HSE06 predicts that Pd2Ni (I4/mmm) (spins alternating (110) planes) (remark: doubtful: the run may have ended in a false, metastable or unconverged electronic or spin state) has a magnetization M of 0.00 μ_B/atom. PBEsol predicts that HfTi3Se8 (No. 12) (biaxial ε_∥ = -0.75%, (001) plane) (remark: doubtful: the average over energy may be far from the value at the Fermi level itself, and can even change the other way) has a D(E) averaged from about 0.4 eV below to about 0.4 eV above E_F of 0.301 states/eV per atom. r2SCAN gives Zr3TiSb4 (No. 187) (P-6m2 ordered phase, 50% dissimilar pairs) a D(E) averaged from about 0.4 eV below to about 0.4 eV above E_F of 0.557 states/eV per atom and a total-energy difference E − E(ordered P3m1) of -0.001 meV/atom. r2SCAN predicts that HfTi3Co2Au2 (No. 8) (P = 10 GPa) has a D(E) averaged from about 0.4 eV below to about 0.4 eV above E_F of 0.746 states/eV per atom. r2SCAN predicts that In2Ga2BAs5 (No. 160) has a D(E) averaged from about 0.2 eV below to about 0.2 eV above E_F of 0.030 states/eV per atom. LDA predicts that Cu2PbAs2 (No. 122) has a D(E) averaged from about 0.2 eV below to about 0.2 eV above E_F of 0.343 states/eV per atom. PBEsol predicts that OsRhPtNi (No. 47) (biaxial ε_∥ = +2.4%, (010) plane) has a D(E) averaged from about 0.2 eV below to about 0.2 eV above E_F of 1.556 states/eV per atom, a mean Fermi velocity ⟨v_F⟩ of 2.845 10⁵ m/s, a total energy per atom referenced to zero strain of 21.09 meV/atom and an average in-plane stress (σ_xx + σ_yy)/2 (tensile > 0) of 9.944 GPa. LDA gives MnZn (No. 123) (with the lattice vectors of MnAl) a magnetization M of 1.43 μ_B/atom. r2SCAN predicts that BaPtTeS6 (P312) has an elastic Debye temperature θ_D of 224.0 K. PET-OMAD-S (machine-learned potential) predicts that SrAu4Sn (No. 216) has a longitudinal sound speed in the polycrystalline material of 3.088 km/s, a polycrystalline shear wave velocity of 1.314 km/s and an elastic Debye temperature θ_D of 160.8 K. HSE06 gives triiron aluminide (No. 225) (ε_[111] = -3.6%, uniaxial) (remark: doubtful: the cells may be in different spin or electronic states, so their differences needn't come from the stated change) a D(E) averaged from about 0.2 eV below to about 0.2 eV above E_F of 0.375 states/eV per atom, a spin polarization P close to the Fermi level of -35.23 %, a maximum spin magnetic moment on a single atom of 2.962 μB, a total energy per atom referenced to zero strain of -3.277 meV/atom and an axial stress under uniaxial loading (tensile positive) of -4.497 GPa. In the lab, unstrained Fe3Al (DO3, Fm-3m) shows an ordered moment of 2.16 μB (for Fe, 298 K, Fe_II site (8 Fe neighbours), spin moment, neutron diffraction). r2SCAN gives CaRh2 (No. 227) a D(E) averaged from about 0.2 eV below to about 0.2 eV above E_F of 1.023 states/eV per atom. mBEEF predicts that MnPtFe4 (No. 65) has a magnetization M of 2.55 μ_B/atom. PBEsol gives Cu2InAlSe4 (No. 5) an E_onset (α = 10 μm⁻¹) of 1.597 eV, a power reflection coefficient at 589 nm of 30.34 %, a real refractive index (589 nm) of 2.949, an extinction coefficient k at 589 nm of 1.157, a real refractive index (193 nm) of 2.046 and an extinction coefficient k at 193 nm of 2.343. HSE06 gives CdHg3Te4 (No. 121) (biaxial ε_∥ = -1%, (100) plane) a volume of 35.0 Å³ per atom. MS-PBEl gives Hf6SnSi (No. 200) a volume of 20.2 Å³ per atom. PBEsol predicts that Li2HgGeS2Se2 (No. 42) (remark: doubtful) has a directional harmonic mean hole mass ⟨1/m_h*⟩⁻¹ of 0.476 mₑ. r2SCAN gives RbCuInF6 (No. 163) a maximum spin magnetic moment on a single atom of 0.781 μB. SevenNet-l3i5 (machine-learned potential) predicts that Cu7Au (P-6m2) has a modulus of rigidity (Hill average) of 31.98 GPa, a Hill Young's modulus E_H of 89.76 GPa, a second-order elastic constant C11 of 196.4 GPa, a second-order elastic constant C12 of 147.6 GPa, a second-order elastic constant C13 of 120.5 GPa and a second-order elastic constant C33 of 225.2 GPa. HSE06 predicts that ZrPdAuIn (No. 216) (biaxial ε_∥ = -2%, (111) plane) has a D(E) averaged from about 0.2 eV below to about 0.2 eV above E_F of 0.316 states/eV per atom and a mean Fermi velocity ⟨v_F⟩ of 7.750 10⁵ m/s. r2SCAN predicts that HfMn2P2 (No. 139) has a volume of 12.8 Å³ per atom. PBEsol predicts that Mg5S3Se2 (No. 8) has a volume of 23.9 Å³ per atom. PET-OMat-S (machine-learned potential) predicts that Ce2Se2BrCl (No. 115) (ε_[001] = +2%, uniaxial) has a volume of 26.4 Å³ per atom. rVV10 predicts that xenon (No. 225) (P = 4 GPa) has a volume of 41.3 Å³ per atom. MACE-MPA-0 (machine-learned potential) predicts that hexagonal MnFeGe has a volume of 12.5 Å³ per atom. r2SCAN gives Y3GaO6 (No. 36) (P = 10 GPa) an E_onset (α = 10 μm⁻¹) of 5.477 eV, a power reflection coefficient at 589 nm of 11.14 %, a real refractive index (589 nm) of 2.002, an extinction coefficient k at 589 nm of 0.000, a real refractive index (193 nm) of 2.531 and an extinction coefficient k at 193 nm of 0.500. rev-vdW-DF2 predicts that zinc gallium sulfide (No. 164) (P = 2 GPa) has a directional harmonic mean hole mass ⟨1/m_h*⟩⁻¹ of 0.527 mₑ. PBEsol predicts that HfNiSi3 (No. 65) has a D(E) averaged from about 0.2 eV below to about 0.2 eV above E_F of 0.203 states/eV per atom, a modulus of rigidity (Hill average) of 95.52 GPa, a Hill Young's modulus E_H of 239.5 GPa, a Poisson's ratio (Voigt–Reuss–Hill average) of 0.254, a longitudinal sound speed in the polycrystalline material of 6.281 km/s and a polycrystalline shear wave velocity of 3.609 km/s. PBEsol+DMFT gives Ti3Co3RhAl (No. 20) a largest long-lived d-shell local moment in the paramagnetic state of 0.517 μB, a largest instantaneous d-shell moment m_inst of 1.595 μB and a quasiparticle mass renormalisation of 1.665. MACE-MPA-0 (machine-learned potential) predicts that MgFeC2O6 (No. 148) (remark: without LO-TO splitting) has a top zone-centre optical mode of 1322 cm⁻¹. rVV10 gives Hf3Se2Te4 (No. 164) a volume of 29.4 Å³ per atom. B3LYP predicts that PbZn5Se4Te2 (P3m1) has a theoretical min. direct gap of 1.448 eV.